Simulation summary

With LAK on r²SCAN geometries, we obtain for an O atom (bonded to 3 Ga and 1 Zn; 2.65 Å from the defect) at an O vacancy holding one H (charge +1; as H on metal; the missing O was bonded to 1 In, 2 Ga and 1 Zn; nearest metals Ga at 1.9 Å, Zn at 2.1 Å, In at 2.3 Å, Ga at 2.5 Å and Ga at 2.9 Å) in amorphous InGaZnO4 (remark: such values missed their lab check; a learned potential made the glass) a ¹⁷O quadrupolar coupling constant C_Q of -2.86 MHz.

With PBEsol ΔSCF on r²SCAN+rVV10 geometries, we obtain for a Zr atom (in C7H11NZr; bonded to N and 5 C, and to 2 O of the surface) of the adsorbed product of the step O-Zr(C5H5)(NMe2)2* + H → O-Zr(C5H5)(NMe2)* + HNMe2 (earlier: ZrCp(NMe2)3 binds at O-H and loses NMe2 as HNMe2) on α-cristobalite SiO2(101) with 4.9 single silanols per nm² (coverage 0.61 per nm²) (remark: its lab check passed, but had no case like this; its calibration, in a metal, may not carry over; the product may have lower forms; about the mean of a spin-split line; less sure for a transition metal in a compound) an E_B(Zr 3d5/2) (adsorbate-free surface E_vac = 0, calibrated to one experimental line) of 185.54 eV.

With DFT (r2SCAN), we obtain for an O atom (bonded to 4 Zn; 3.45 Å from the defect) at interstitial H (charge -1; as a hydroxyl; nearest metals Zn at 2.5 Å, Zn at 2.6 Å, Zn at 2.7 Å, Zn at 3.0 Å and Zn at 3.0 Å) in amorphous gallium-zinc oxide (1:5 Ga:Zn) (remark: not checked against measurements; a learned potential made the glass; it may ionize in a larger cell; metals trap two of the electrons, and in HSE06 such forms are almost never as stable as charge +1; without the cell's charged background, about 0.2 eV higher per unit of positive charge; with the core hole its sign may differ) an initial-state oxygen 1s core-electron binding energy minus its mean value in the film without defects of -0.38 eV and an initial-state O 1s core-level shift (CLS) from the same atom's binding energy in the pristine structure of -0.02 eV.

With RPBE ΔSCF on r²SCAN+rVV10 geometries, we obtain for a C atom (in C2H6ClSi; bonded to 3 H and Si) of reacted SiMe2Cl2 (split into C2H6ClSi (on Ru) and Cl (on Ru)) on bare Ru(0001) slab (adsorbate coverage of 0.99 per nm²) (remark: not checked against measurements; other products may be lower) a core-level C 1s binding-energy shift (relative to C bonded to 3 H and Si in gaseous SiMe2Cl2, after adding the adsorbate-free surface's work function) of -1.77 eV.

Calculations on the reaction O-H* + HfCp2Cl2 → O-Hf(C5H5)2Cl* + HCl (HfCp2Cl2 = dichlorobis(cyclopentadienyl)hafnium) at a full inhibitor layer of acetylacetone (enol) (bound by Hacac + OH* → C5H7O2* + H2O; 3.3 per nm²), less one molecule per cell, on amorphous HfO2 with 6.7 OH per nm² (1.19 nm² cell, gas at 10 Pa) with transition-state theory on optB88-vdW//r²SCAN+rVV10 (remark: not checked against measurements; a higher saddle may lie on the way; from a constrained structure, not a true saddle; one patch of a glass that a learned potential made; the true top may be higher; with estimated vibrations) yield a log10 of the rate constant from the adsorbed state in s⁻¹ at 250 °C of -15.9.

With rev-vdW-DF2//r²SCAN+rVV10, we obtain for the reaction InMe3 → InMe2* + Me* (InMe3 = trimethylindium) at a full inhibitor layer of butanethiol (bound by BuSH → C4H9S* + ½ H2; 5.9 per nm²) on Mo(110) (clean surface) (1.54 nm² of surface per supercell) (remark: not checked against measurements; a higher saddle may lie on the way; from a constrained structure, not a true saddle; the inhibitors move aside, over an unknown barrier) a transition-state energy relative to the separated reactants of 1.82 eV and a barrier height measured from the adsorbed state of 2.20 eV.

Calculations on an O atom (neighbours Zn at 1.96 Å (which has 4 O), In at 2.19 Å (5 O), In at 2.20 Å (6 O), In at 2.23 Å (6 O); 2.37 Å from the defect) at interstitial H (charge 0; as H on metal; nearest metals Zn at 1.7 Å, In at 2.5 Å, Ga at 2.6 Å, In at 2.7 Å and In at 2.7 Å) in amorphous phase of In-Ga-Zn-O with 2:1:1 cation stoichiometry with LAK on r²SCAN geometries (remark: a learned potential made the glass; this form is never the stable one in HSE06) yield an oxygen-17 isotropic hyperfine coupling (HFC) of -43.0 MHz, a ¹⁷O hyperfine principal value (smallest in magnitude) of -13.0 MHz, a ¹⁷O hyperfine principal value (intermediate in magnitude) of -13.0 MHz and a largest-magnitude principal component of the oxygen-17 hyperfine interaction of -103 MHz.

Calculations on the reaction GeH4(g) + H* → GeH3* + H2(g) (exchange with a surface group; the molecule's Ge atom gives one of its own H atoms to the leaving group, and takes the surface's) at a surface Si atom on H-terminated Si(110) (slab model with a 1.25 nm² lateral cell) with ωB97M-V//r²SCAN+rVV10 with a CCSD(T) cluster correction (remark: not checked against measurements) yield an adsorption energy before reaction, E(adsorbed) − E(separated) of -0.18 eV, a net reaction energy including product desorption, from separated reactants to separated products of -0.22 eV, a reaction energy ΔE, separated reactants → adsorbed products (before desorption) of -0.27 eV and an energy cost of desorbing the gaseous product from the surface of 0.05 eV.

Calculations on the 180° domain wall on (11-20) in wurtzite Al0.583Mg0.208Hf0.208N (the armchair inversion boundary, one random arrangement of 240 sites) with HSE06 on r²SCAN+rVV10 geometries (remark: not checked against measurements) yield an E_DW of 222 mJ/m² and an average domain wall migration barrier per unit area for a one-step advance of a flat wall of 160 mJ/m².

Calculations on an O atom (bonded to 2 In and 2 Zn; 3.27 Å from the defect) at interstitial H (charge -1; as H on metal; nearest metals Zn at 1.6 Å, Ga at 1.8 Å, In at 3.0 Å, Zn at 3.5 Å and In at 3.5 Å) in amorphous phase of In-Ga-Zn-O with 2:1:2 cation stoichiometry with DFT (r2SCAN) (remark: not checked against measurements; a learned potential made the glass; usually not the lowest form at this charge; includes a lasting rearrangement of the glass; without the cell's charged background, about 0.2 eV higher per unit of positive charge; with the core hole its sign may differ) yield an initial-state oxygen 1s core-electron binding energy minus its mean value in the film without defects of 0.23 eV and an initial-state O 1s core-level shift (CLS) from the same atom's binding energy in the pristine structure of 0.17 eV.

With r²SCAN-D4//ωB97X-D3(BJ), we obtain for dissociative electron ionisation of an isolated ICl2 molecule giving neutral ICl, Cl⁺ and 2 outgoing electrons (remark: not checked against measurements) an E_th (thermochemical, 0 K) of 14.30 eV.

With HISS, we obtain for a vacant O site near the interface of amorphous Al2O3 on bixbyite-phase In2O3(001) (7.3 Å into the bixbyite In2O3 from interface 1, at a site bonded to 4 In) (remark: one site in one model; not converged with the cell's size; the same calculation in HSE06 missed its lab check) a charge-transition level (+2/+1) above the valence band edge of bixbyite In2O3 of 3.35 eV.